Computed values

Calculations on TaVCN (Pmm2) (+1.5% uniaxial strain along [100]) with rSCAN yield an average DOS within approximately ±0.2 eV of the Fermi level of 0.647 states/eV per atom.
With WC, we obtain for an ultrathin sheet of nickel hexathiohypodiphosphate (NiPS3) (+4.5% equibiaxial in-plane strain) (remark: doubtful) an average DOS within approximately ±0.2 eV of the Fermi level of 0.671 states/eV per atom.
With rSCAN, we obtain for WC-type molybdenum mononitride an average DOS within approximately ±0.2 eV of the Fermi level of 0.533 states/eV per atom and an average band velocity magnitude at E_F of 6.452 10⁵ m/s.
Calculations on rock-salt TiN (Fm-3m) with r²SCAN yield an average DOS within approximately ±0.2 eV of the Fermi level of 0.411 states/eV per atom.
With PBEsol+SOC, we obtain for AuAgZn2 (Fm-3m) (on the lattice of AuCuZn2) an average DOS within approximately ±0.2 eV of the Fermi level of 0.229 states/eV per atom and an average band velocity magnitude at E_F of 14.01 10⁵ m/s.
With GGA-PBEsol, we obtain for Cr2Tl (I4/mmm) (+3% biaxial strain in the (001) plane, other dimensions held) an average DOS within approximately ±0.2 eV of the Fermi level of 1.032 states/eV per atom, an average band velocity magnitude at E_F of 2.814 10⁵ m/s, a ΔE vs. the undeformed cell of 30.03 meV per atom and an average in-plane normal stress (+ tensile, − compressive) of 10.14 GPa.
With DFT-LDA, we obtain for Co4MoTi (F-43m) (+0.5% [111] uniaxial strain) an average DOS within approximately ±0.2 eV of the Fermi level of 1.746 states/eV per atom.
With LDA+SOC, we obtain for hexagonal molybdenum monophosphide (+0.8% [11-20] uniaxial strain) an average DOS within approximately ±0.2 eV of the Fermi level of 0.419 states/eV per atom and an average band velocity magnitude at E_F of 5.851 10⁵ m/s.
Calculations on TiYO3 (Pm-3m) with GGA-PBEsol yield an average DOS within approximately ±0.2 eV of the Fermi level of 0.365 states/eV per atom.
Calculations on Ni3PtCo3W (P-4m2) with WC yield an average DOS within approximately ±0.2 eV of the Fermi level of 1.065 states/eV per atom, a spin polarization near E_F of -41.23 % and a max. atomic spin moment m_s of 0.924 μB.
Calculations on CoAg (P-6m2) (fixed RhCo cell) with GGA-PBE yield an average DOS within approximately ±0.2 eV of the Fermi level of 1.093 states/eV per atom, an average band velocity magnitude at E_F of 3.049 10⁵ m/s, a spin polarization near E_F of -71.75 % and a max. atomic spin moment m_s of 1.641 μB.
Calculations on Ga2OTeI2 (Pmm2) with r²SCAN yield an average DOS within approximately ±0.2 eV of the Fermi level of 0.124 states/eV per atom.
With GGA-PBEsol, we obtain for Fe3Ni2 (I4/mmm) (remark: doubtful) an average DOS within approximately ±0.2 eV of the Fermi level of 1.468 states/eV per atom and a spin polarization near E_F of -74.67 %.
Calculations on AgCuNi2 (F-43m) with DFT-LDA yield an average DOS within approximately ±0.2 eV of the Fermi level of 1.304 states/eV per atom, an average band velocity magnitude at E_F of 1.590 10⁵ m/s, a spin polarization near E_F of -26.36 % and a max. atomic spin moment m_s of 0.135 μB.
With GGA-PBE, we obtain for Co6MoW (P-6m2) (+2% [11-20] uniaxial strain) an average DOS within approximately ±0.2 eV of the Fermi level of 0.709 states/eV per atom, a spin polarization near E_F of -19.05 %, a max. atomic spin moment m_s of 0.395 μB, a ΔE vs. the undeformed cell of 4.953 meV per atom and a uniaxial stress (tension positive) of 6.891 GPa.
With GGA-PBEsol, we obtain for AuPtMnCo2Al5 (Pm) (fixed Al5Co2MnPtNi cell) an average DOS within approximately ±0.2 eV of the Fermi level of 0.512 states/eV per atom, a spin polarization near E_F of -0.05 % and a max. atomic spin moment m_s of 0.973 μB.